According to r²SCAN+rVV10, layered hexagonal AlN co-doped with 12.5 cat% Ga and 12.5 cat% Gd, held flat (zero pressure, one Al36Ga6Gd6N48 SQS) (remark: not checked against measurements) has an energy relative to the wurtzite phase of 266.3 meV per formula unit.

At the r²SCAN+rVV10 level, layered hexagonal Al0.75Sc0.25N co-doped with 4.17 cat% Mg and 4.17 cat% Zr, held flat (zero pressure, one Al32Sc12Zr2Mg2N48 SQS) (remark: not checked against measurements) shows an energy relative to the wurtzite phase of 83.1 meV per formula unit.

At the LDA level, (Li, Hf)-codoped GaN in the rocksalt structure (8.33% and 16.7% of cation sites, respectively) (zero pressure, one Ga36Hf8Li4N48 SQS) (remark: the same calculation in r2SCAN+rVV10 missed its lab check) shows an energy relative to the wurtzite phase of 438.4 meV per formula unit.

At the r2SCAN level, BeO, layered hexagonal, buckling suppressed by constraint, Zn dopant on 4.17% of cation sites (zero pressure, one Be46Zn2O48 SQS) (remark: not checked against measurements) shows an energy relative to the wurtzite phase of 261.5 meV per formula unit.

According to HSE06 on r²SCAN+rVV10 geometries, the rock-salt phase of Al0.75Sc0.25N containing 2.08 at.% Ca (cation basis) and 2.08 at.% O (anion basis) (zero pressure, one Al35Sc12CaN47O SQS) (remark: the same calculation in r2SCAN+rVV10 missed its lab check) has an energy relative to the wurtzite phase of 170.4 meV per formula unit.

At the LDA level, layered hexagonal (held flat) AlN with In on 8.33% of the cation sites and Lu on 8.33% of the cation sites (stress-free, one quasi-random Al40In4Lu4N48 cell) (remark: not checked against measurements) shows an energy relative to the wurtzite phase of 216.1 meV per formula unit.

At the r²SCAN+rVV10 level, zinc blende AlN co-doped with 16.7% B and 16.7% Gd on the cation sites (zero pressure, one Al32B8Gd8N48 SQS) (remark: not checked against measurements; sensitive to the k-mesh or electronic state) shows an energy relative to the wurtzite phase of 56.6 meV per formula unit.

At the r2SCAN level, zinc blende Al0.67Sc0.33N with As on 4.17% of the anion sites (stress-free, one quasi-random Al32Sc16N46As2 cell) (remark: not checked against measurements) shows an energy relative to the wurtzite phase of 102.7 meV per formula unit.

At the PBEsol level, rs-ZnO with 12.5% In and 6.25% charge-compensating vacancies on the cation sites (zero pressure, one Zn39In6O48 SQS) (remark: the same calculation in r2SCAN+rVV10 missed its lab check) shows an energy relative to the wurtzite phase of 107.0 meV per formula unit.

According to HSE06 on r²SCAN+rVV10 geometries, rock salt AlN with As on 8.33% of the anion sites (stress-free, Al48N44As4 cell) (remark: the same calculation in r2SCAN+rVV10 missed its lab check) has an energy relative to the wurtzite phase of 454.6 meV per formula unit.

According to PBEsol, (Ga, Lu)-codoped AlN in the rocksalt structure (4.17% and 4.17% of cation sites, respectively) (zero pressure, one Al44Ga2Lu2N48 SQS) (remark: the same calculation in r2SCAN+rVV10 missed its lab check) has an energy relative to the wurtzite phase of 246.9 meV per formula unit.

According to HSE06 on r²SCAN+rVV10 geometries, layered hexagonal GaN co-doped with 12.5 cat% Mg and 4.17 cat% Mo, held flat (zero pressure, one Ga40Mg6Mo2N48 SQS) (remark: not checked against measurements) has an energy relative to the wurtzite phase of 336.6 meV per formula unit.

According to r²SCAN+rVV10, layered hexagonal (held flat) ZnO with Co on 4.17% of the cation sites (stress-free, one quasi-random Zn46Co2O48 cell) (remark: not checked against measurements; a structure has almost no gap, so the k-mesh may be too coarse) has an energy relative to the wurtzite phase of 107.9 meV per formula unit.

At the r²SCAN+rVV10 level, layered hexagonal GaN co-doped with 8.33 cat% Li and 16.7 cat% Ti, held flat (zero pressure, one Ga36Ti8Li4N48 SQS) (remark: not checked against measurements) shows an energy relative to the wurtzite phase of 284.6 meV per formula unit.

According to r²SCAN+rVV10, zinc blende GaN with Sr on 25% of the cation sites and Ge on 25% of the cation sites (stress-free, one quasi-random Ga24Sr12Ge12N48 cell) (remark: not checked against measurements) has an energy relative to the wurtzite phase of 95.8 meV per formula unit.

At the HSE06 on r²SCAN+rVV10 geometries level, zinc blende GaN co-doped with 8.33% Be and 8.33% Hf on the cation sites (zero pressure, one Ga40Be4Hf4N48 SQS) (remark: not checked against measurements) shows an energy relative to the wurtzite phase of 12.3 meV per formula unit.